- Al5Ni2V (I4/mmm): r2SCAN ΔEf -0.47 eV/atom
- VTi2Te6 (C2/m): r²SCAN+rVV10 ΔEf -0.71 eV/atom
- AlGaCs2Se4 (C2): r²SCAN+rVV10 ΔEf -1.27 eV/atom
- SrRuAs2 (P4/nmm): r2SCAN ΔEf -0.79 eV/atom
- Zn15Pt2Zr2 (R-3m): r2SCAN ΔEf -0.31 eV/atom
- GaAu3Zr2 (Pmm2): r2SCAN ΔEf -0.60 eV/atom
- USr2CsO5 (Immm): r²SCAN+U ΔEf -3.12 eV/atom
- MnNbTi3 (C2/m): r2SCAN ΔEf -0.01 eV/atom
- RbLiMgB4H16 (Aea2): r2SCAN ΔEf -0.34 eV/atom
- HgCu2CaRa2O6 (P4/mmm): r2SCAN ΔEf -1.82 eV/atom
- BaTlSBr (R3m): r²SCAN+rVV10 ΔEf -1.67 eV/atom
- Ga2Ca3Si2 (C2/m): r2SCAN ΔEf -0.55 eV/atom
- V3P4O14 (P21/c): r²SCAN+U ΔEf -2.50 eV/atom
- Cu3TlS3 (Pm-3n): r2SCAN ΔEf -0.33 eV/atom
- ScHfAu4 (P4/mmm): r2SCAN ΔEf -0.76 eV/atom
- RuScSb (P-62m): r2SCAN ΔEf -0.74 eV/atom